Calculated properties

Compound & Case & Theory & Remark & Result \\
\hline
amorphous Ga-Zn-O with Ga:Zn = 1:5 & Ga atom (neighbours O at 1.84, 1.85 and 1.87 Å; H at 1.62 Å; nearest metal Zn at 2.95 Å; 1.62 Å from the defect) at an O vacancy holding two H (charge 0; as two H on metals; the missing O was bonded to 2 Ga and 1 Zn; nearest metals Ga at 1.8 Å, Zn at 2.0 Å, Ga at 2.8 Å, Zn at 3.2 Å and Zn at 3.3 Å) & r2SCAN meta-GGA & such values missed their lab check; a learned potential made the glass; includes a lasting rearrangement of the glass & ⁷¹Ga NMR quadrupolar coupling parameter C_Q -6.7 MHz; asymmetry parameter of the nuclear quadrupole interaction 0.63 \\
amorphous In-Ga-O with In:Ga = 1:5 & Ga atom (bonded to 4 O; 3.93 Å from the defect) at an O vacancy holding one H (charge -1; as H on metal; the missing O was bonded to 1 In and 2 Ga; nearest metals In at 1.9 Å, Ga at 2.0 Å, Ga at 2.8 Å, Ga at 3.5 Å and Ga at 3.6 Å) & HSE06 on r2SCAN geometries & such values missed their lab check; a learned potential made the glass; it may ionize in a larger cell; metals trap two of the electrons, and in HSE06 such forms are almost never as stable as charge +1 & ⁷¹Ga NMR quadrupolar coupling parameter C_Q -16.3 MHz \\
amorphous In-Ga oxide (In:Ga = 3:1) & Ga atom (bonded to 6 O at 1.97 to 2.08 Å), defect-free, quenched sample 7 & r2SCAN with semicore states & such values missed their lab check; a learned potential made the glass & ⁷¹Ga NMR quadrupolar coupling parameter C_Q -15.8 MHz \\
a-In–Ga–Zn–O with cation ratio In:Ga:Zn = 3:2:1 & Ga atom (bonded to 4 O; 3.56 Å from the defect) at an O vacancy (charge +2; the missing O was bonded to 1 In and 2 Ga; nearest metals In at 2.3 Å, Ga at 2.3 Å, Ga at 2.4 Å, In at 2.9 Å and In at 3.4 Å) & LAK on r2SCAN geometries & such values missed their lab check; a learned potential made the glass; includes a lasting rearrangement of the glass & ⁷¹Ga NMR quadrupolar coupling parameter C_Q -17.6 MHz \\
a-Ga2O3 & Ga atom (bonded to 4 O at 1.79 to 1.87 Å), quenched sample no. 5, free of defects & r2SCAN with semicore states & such values missed their lab check; a learned potential made the glass; the sign means little, as η is near 1 & ⁷¹Ga NMR quadrupolar coupling parameter C_Q -16.7 MHz \\
a-In–Ga–Zn–O with cation ratio In:Ga:Zn = 2:3:1 & Ga atom (bonded to 4 O; 3.17 Å from the defect) at an O vacancy (charge +2; the missing O was bonded to 2 Ga and 1 Zn; nearest metals Ga at 2.0 Å, Zn at 2.1 Å, Zn at 2.7 Å, Ga at 3.2 Å and Ga at 3.2 Å) & LAK on r2SCAN geometries & such values missed their lab check; a learned potential made the glass; includes a lasting rearrangement of the glass & ⁷¹Ga NMR quadrupolar coupling parameter C_Q 16.8 MHz \\
amorphous Ga-Zn-O with Ga:Zn = 5:1 & Ga atom (bonded to 4 O at 1.84 to 1.89 Å) (the higher in coupling of 2 such), quenched sample no. 7, free of defects & r2SCAN with semicore states & such values missed their lab check; a learned potential made the glass & ⁷¹Ga NMR quadrupolar coupling parameter C_Q 16.2 MHz \\
amorphous In-Ga-O with In:Ga = 1:2 & Ga atom (bonded to 4 O; 2.40 Å from the defect) at interstitial H (charge -1; as a hydroxyl; nearest metals Ga at 2.4 Å, Ga at 2.4 Å, Ga at 2.5 Å, Ga at 2.7 Å and In at 2.9 Å) & LAK on r2SCAN geometries & such values missed their lab check; a learned potential made the glass; metals trap two of the electrons, and in HSE06 such forms are almost never as stable as charge +1; includes a lasting rearrangement of the glass; the sign means little, as η is near 1 & ⁷¹Ga NMR quadrupolar coupling parameter C_Q -13.3 MHz \\
a-In–Ga–Zn–O with cation ratio In:Ga:Zn = 3:1:2 & Ga atom (bonded to 4 O; 3.38 Å from the defect) at an O vacancy with one H 2.8 Å away (charge -1; as H on metal; the missing O was bonded to 2 In, 1 Ga and 1 Zn; the metals nearest to the vacant site are In at 1.5 Å, In at 2.1 Å, Zn at 2.2 Å, Ga at 2.2 Å and Ga at 3.4 Å) & LAK on r2SCAN geometries & such values missed their lab check; a learned potential made the glass; metals trap two of the electrons, and in HSE06 such forms are almost never as stable as charge +1 & ⁷¹Ga NMR quadrupolar coupling parameter C_Q 22.9 MHz \\
amorphous Ga-Zn-O with Ga:Zn = 2:1 & Ga atom (bonded to 5 O; 3.59 Å from the defect) at an O vacancy holding one H (charge -1; as H on metal; the missing O was bonded to 2 Ga and 1 Zn; nearest metals Ga at 1.6 Å, Zn at 1.8 Å, Ga at 3.1 Å, Zn at 3.4 Å and Ga at 3.5 Å) & LAK on r2SCAN geometries & such values missed their lab check; a learned potential made the glass; metals trap two of the electrons & ⁷¹Ga NMR quadrupolar coupling parameter C_Q 12.7 MHz \\
amorphous Ga-Zn oxide (Ga:Zn = 1:2) & Ga atom (bonded to 4 O; 2.42 Å from the defect) at interstitial H (charge +1; as a hydroxyl; nearest metals Ga at 2.4 Å, Zn at 2.4 Å, Zn at 2.5 Å, Zn at 2.9 Å and Zn at 3.0 Å) & LAK on r2SCAN geometries & such values missed their lab check; a learned potential made the glass; includes a lasting rearrangement of the glass & ⁷¹Ga NMR quadrupolar coupling parameter C_Q -14.3 MHz \\
amorphous In-Ga-Zn oxide (In:Ga:Zn = 1:4:1) & Ga atom (bonded to 4 O; 3.62 Å from the defect) at an O vacancy (charge +2; the missing O was bonded to 2 Ga and 1 Zn; nearest metals Ga at 2.3 Å, Zn at 2.4 Å, Ga at 2.6 Å, Ga at 3.5 Å and Ga at 3.6 Å) & LAK on r2SCAN geometries & such values missed their lab check; a learned potential made the glass & ⁷¹Ga NMR quadrupolar coupling parameter C_Q 7.0 MHz \\
amorphous InGaZnO4 (cooled at 3 K/ps) & Ga atom (bonded to 4 O; 2.74 Å from the defect) at an O vacancy (charge +2; the missing O was bonded to 3 Ga; nearest metals Ga at 1.6 Å, Ga at 2.1 Å, Ga at 2.7 Å, Ga at 2.7 Å and In at 3.2 Å) & r2SCAN meta-GGA & such values missed their lab check; a learned potential made the glass; includes a lasting rearrangement of the glass & ⁷¹Ga NMR quadrupolar coupling parameter C_Q 20.9 MHz; asymmetry parameter of the nuclear quadrupole interaction 0.67 \\
amorphous In-Ga-O with In:Ga = 1:1 & Ga atom (bonded to 4 O at 1.83 to 1.87 Å), quenched sample no. 5, free of defects & LAK on r2SCAN geometries & such values missed their lab check; a learned potential made the glass; the sign means little, as η is near 1 & ⁷¹Ga NMR quadrupolar coupling parameter C_Q -9.1 MHz \\
a-In–Ga–Zn–O with cation ratio In:Ga:Zn = 2:1:3 & Ga atom (bonded to 5 O; 2.65 Å from the defect) at an O vacancy holding one H (charge -1; as H on metal; the missing O was bonded to 3 In; nearest metals In at 2.1 Å, In at 2.6 Å, In at 2.6 Å, Ga at 2.6 Å and Ga at 3.1 Å) & r2SCAN meta-GGA & such values missed their lab check; a learned potential made the glass; the structure isn't a minimum in HSE06; it may ionize in a larger cell; metals trap two of the electrons, and in HSE06 such forms are almost never as stable as charge +1 & ⁷¹Ga NMR quadrupolar coupling parameter C_Q 18.4 MHz; asymmetry parameter of the nuclear quadrupole interaction 0.37 \\
a-In–Ga–Zn–O with cation ratio In:Ga:Zn = 5:1:3 & Ga atom (bonded to 4 O; 3.25 Å from the defect) at an O vacancy holding one H (charge -1; as H on metal; the missing O was bonded to 2 In, 1 Ga and 1 Zn; nearest metals Ga at 1.8 Å, In at 2.1 Å, In at 2.2 Å, Zn at 2.2 Å and In at 3.5 Å) & r2SCAN meta-GGA & such values missed their lab check; a learned potential made the glass; it may ionize in a larger cell; metals trap two of the electrons, and in HSE06 such forms are almost never as stable as charge +1 & ⁷¹Ga NMR quadrupolar coupling parameter C_Q 13.2 MHz; asymmetry parameter of the nuclear quadrupole interaction 0.15 \\
amorphous Ga-Zn-O with Ga:Zn = 1:1 & Ga atom (bonded to 4 O at 1.82 to 1.90 Å) (the higher in coupling of 2 such), quenched sample no. 6, free of defects & r2SCAN with semicore states & such values missed their lab check; a learned potential made the glass & ⁷¹Ga NMR quadrupolar coupling parameter C_Q 27.0 MHz \\
amorphous In-Ga oxide (In:Ga = 2:1) & Ga atom (bonded to 5 O at 1.88 to 2.06 Å), defect-free, quenched sample 4 & r2SCAN with semicore states & such values missed their lab check; a learned potential made the glass & ⁷¹Ga NMR quadrupolar coupling parameter C_Q -25.2 MHz \\
a-In–Ga–Zn–O with cation ratio In:Ga:Zn = 1:1:4 & Ga atom (bonded to 4 O; 3.94 Å from the defect) at an O vacancy with one H 3.0 Å away (charge -1; as H on metal; the missing O was bonded to 1 In and 2 Zn; the metals nearest to the vacant site are In at 1.5 Å, Zn at 1.7 Å, Zn at 2.6 Å, Ga at 3.1 Å and Zn at 3.1 Å) & HSE06 on r2SCAN geometries & such values missed their lab check; a learned potential made the glass; metals trap two of the electrons, and in HSE06 such forms are almost never as stable as charge +1 & ⁷¹Ga NMR quadrupolar coupling parameter C_Q -14.3 MHz \\
a-In–Ga–Zn–O with cation ratio In:Ga:Zn = 2:1:1 & Ga atom (bonded to 5 O; 3.51 Å from the defect) at an O vacancy (charge +2; the missing O was bonded to 2 Ga and 1 Zn; nearest metals Ga at 1.8 Å, Zn at 1.9 Å, Ga at 2.7 Å, Ga at 2.7 Å and Ga at 3.4 Å) & r2SCAN meta-GGA & such values missed their lab check; a learned potential made the glass & ⁷¹Ga NMR quadrupolar coupling parameter C_Q 8.8 MHz; asymmetry parameter of the nuclear quadrupole interaction 0.26 \\
amorphous In-Ga-Zn oxide (In:Ga:Zn = 1:3:6) & Ga atom (bonded to 4 O; 2.17 Å from the defect) at an O vacancy (charge +2; the missing O was bonded to 1 Ga and 3 Zn; nearest metals Zn at 2.0 Å, Zn at 2.0 Å, Ga at 2.2 Å, Zn at 2.8 Å and Ga at 3.0 Å) & r2SCAN meta-GGA & such values missed their lab check; a learned potential made the glass; includes a lasting rearrangement of the glass & ⁷¹Ga NMR quadrupolar coupling parameter C_Q -28.4 MHz; asymmetry parameter of the nuclear quadrupole interaction 0.47 \\
amorphous In-Ga-Zn oxide (In:Ga:Zn = 1:2:1) & Ga atom (bonded to 4 O at 1.83 to 1.84 Å), defect-free, quenched sample 6 & r2SCAN with semicore states & such values missed their lab check; a learned potential made the glass & ⁷¹Ga NMR quadrupolar coupling parameter C_Q 17.7 MHz \\
amorphous In-Ga-Zn oxide (In:Ga:Zn = 1:1:2) & Ga atom (bonded to 4 O; 2.99 Å from the defect) at interstitial H (charge -1; as H on metal; nearest metals Zn at 1.6 Å, Zn at 1.9 Å, Ga at 2.5 Å, Zn at 2.6 Å and Ga at 3.0 Å) & r2SCAN meta-GGA & such values missed their lab check; a learned potential made the glass; usually not the lowest form at this charge & ⁷¹Ga NMR quadrupolar coupling parameter C_Q -11.1 MHz; asymmetry parameter of the nuclear quadrupole interaction 0.67 \\
a-In–Ga–Zn–O with cation ratio In:Ga:Zn = 4:1:1 & Ga atom (bonded to 4 O at 1.79 to 1.93 Å), quenched sample no. 5, free of defects & LAK on r2SCAN geometries & such values missed their lab check; a learned potential made the glass & ⁷¹Ga NMR quadrupolar coupling parameter C_Q 25.7 MHz \\